Calculated properties

Task: estimate the DFT (PBEsol) result for In₃GaO₆ in R3.
Answer: lattice parameter a 5.387 Å and c 14.22 Å